Simulation summary

Crystal  Space group  Method  Result
CrGa  #166  r2SCAN  magnetisation 0.034 T; spin polarisation at Fermi level -14 %
Li2RuBr6  P-31m  r²SCAN+rVV10  distance to the next valence band of its spin 0.45 eV
HgCoBr4  P-42c  r²SCAN+U+rVV10  site moments (Co) 2.60 μB; site moments (Br) 0.04 μB
EuYSi$_{2}$O$_{7}$  #5  r²SCAN shifted to the HSE06 gap  onset of direct absorption at 1 per μm 3.46 eV; theoretical onset above band gap 0.00 eV; onset of direct absorption at 10 per μm 3.48 eV; direct absorption at 589 nm 0.00 per μm; efficiency of an ideal solar cell 0.5 μm thick by direct absorption 1.4 %
Ca$_{6}$Au$_{5}$As  #71  r2SCAN  permittivity at 633 nm (ε1) -4.3; permittivity at 633 nm (ε2) 11
C15 HfNi$_{2}$  -  r2SCAN  shear modulus 94.8 GPa; Young's modulus 245 GPa; Poisson ratio 0.29; density 12.2 g/cm³; hydrostatic bulk modulus 195 GPa; universal anisotropy index 0.03
C$_{2}$H$_{10}$F$_{10}$N$_{2}$Np$_{2}$  #15  r²SCAN+rVV10  electron mass (along c) 19 m_e; electron mass (along b) 20 m_e
CaRhZn4  F-43m  r2SCAN  volume 15.5 Å³ per atom
TaV2B  Cmcm  r2SCAN  electrons per atom (filled shells, Ta 5d) 4.0; band centre from the Fermi level (filled shells, Ta 5d) -2.06 eV; electrons per atom (filled shells, V 3d) 3.9; band centre from the Fermi level (filled shells, V 3d) -1.60 eV; electrons per atom (filled shells, B 2p) 2.8; band centre from the Fermi level (filled shells, B 2p) -2.94 eV
BaAuGeTe$_{3}$  #11  r²SCAN+rVV10  resistivity times mean free path along worst axis 88.9 ×10⁻¹⁶ Ω m²
KLaPo$_{2}$  #166  r²SCAN+rVV10  quadrupole coupling size (La) 5.42 MHz; highest NQR line (La) 1.16 MHz; field gradient Vzz (Po) 1.05 ×10²¹ V/m²; field gradient's asymmetry (Po) 0.00
Sc$_{2}$HfGa$_{9}$  #123  r2SCAN  mean Bader basin volume (Sc) 11.2 Å³; mean Bader basin volume (Hf) 15.0 Å³; mean Bader basin volume (Ga) 18.3 Å³
Rb$_{2}$N$_{2}$Se  #15  r²SCAN+rVV10 shifted to the HSE06 gap  refractive index at 589 nm (at 19° from a) 2.33; refractive index at 589 nm (along b) 2.35; refractive index at 589 nm (at 39° from c) 2.36
Pd8SnSb2  Cm  r2SCAN  volume 16.9 Å³ per atom
C$_{26}$H$_{30}$N$_{4}$S$_{4}$  #2  r²SCAN with spin–orbit coupling  valence spin splitting 0.00 meV; valence spin splitting coefficient α 0.00 eV Å; conduction spin splitting 0.00 meV; conduction spin splitting coefficient α 0.00 eV Å
Ti$_{5}$ZnIn$_{2}$  #139  r2SCAN  mean Bader charge (Ti) 0.62 e; mean Bader charge (Zn) -1.45 e; mean Bader charge (In) -0.83 e
BaIr4S8  C2/m  r2SCAN  electron density of states mass 2.8 m_e; effective density of conduction states at 300 K 1.2e+20 per cm³; distance to the next conduction band 0.41 eV; hole mass 3.0 m_e; hole density of states mass 3.3 m_e; effective density of valence states at 300 K 1.5e+20 per cm³
Rh$_{3}$AgZn$_{4}$  #123  r2SCAN  absorption of a small sphere in water (400 to 700 nm) 21 μm²/μm³; absorption of a small sphere in water (700 to 1350 nm) 5.8 μm²/μm³
RbCaMn$_{2}$Cl$_{8}$  #147  r²SCAN+U+rVV10  magnetic moment 0.75 μB per atom
LaCe$_{3}$Pm$_{2}$N$_{6}$  #12  r2SCAN  net moment without the 4f moments of Pm 0.00 μB per formula unit
Y2Co  C2/m  r2SCAN  elastic constant (C11) 72.6 GPa; elastic constant (C12) 33.5 GPa; elastic constant (C13) 30.6 GPa; elastic constant (C22) 89.8 GPa; elastic constant (C23) 35.1 GPa; elastic constant (C33) 89.1 GPa
(NH₄)₂SrFe(CN)₆·2H₂O  #15  r²SCAN+rVV10  bulk over shear modulus 3.15; longitudinal sound speed 5.27 km/s; transverse sound speed 2.49 km/s; mean sound speed 2.80 km/s; Debye temperature 377 K; minimum lattice thermal conductivity 1.2 W/(m K)
La$_{3}$Pd$_{4}$Ga$_{2}$  #12  r2SCAN  field gradient Vzz (Ga) 6.31 ×10²¹ V/m²; field gradient's asymmetry (Ga) 0.16; quadrupole coupling size (Ga) 26.1 MHz; highest NQR line (Ga) 13.1 MHz
CsGa$_{2}$Bi$_{2}$  #139  r²SCAN+rVV10  interband ε2 (3 eV) 9.6; interband ε2 (5 eV) 8.6